crystal, symmetry, system, functional, result
Nb2Ti3C5, R-3m, "neutral N interstitial, 40-atom cell", r²SCAN, electronic density of states near the Fermi level (within about 0.4 eV) 0.271 states/eV per atom
CaAu8Al4, C2/m, "point defect Ge_Al, site fraction 1/8", r²SCAN, electronic density of states near the Fermi level (within about 0.4 eV) 0.300 states/eV per atom
Nb2FeB2, P4/mbm, "point defect Ni_Fe, site fraction 1/6", HISS, electronic density of states near the Fermi level (within about 0.4 eV) 0.226 states/eV per atom; spin polarisation near the Fermi level 2.68 %; total spin moment per cell 11.26 μ_B; largest local spin magnetic moment μ_spin 2.912 μ_B
Zr5S2, P-1, "neutral point defect Zr_S, cell size N_atoms = 28", HSE12s, electronic density of states near the Fermi level (within about 0.4 eV) 0.598 states/eV per atom
Mn6Co6WGe5, P-62m, distant dopant pair, HISS, electronic density of states near the Fermi level (within about 0.4 eV) 0.229 states/eV per atom; spin polarisation near the Fermi level -27.26 %; largest local spin magnetic moment μ_spin 3.835 μ_B
Hf5Zr2C3N4, Cm, "point defect Sn_Zr (next to 3 C and 3 N), site fraction 1/6", HSE, electronic density of states near the Fermi level (within about 0.4 eV) 0.207 states/eV per atom
1T-PtSe2, P-3m1, -, rVV10, electronic density of states near the Fermi level (within about 0.4 eV) 0.301 states/eV per atom
SrY2Sn9, P4/mmm, "point defect In_Sn (site 1 of 4), site fraction 1/18", r²SCAN, electronic density of states near the Fermi level (within about 0.4 eV) 0.430 states/eV per atom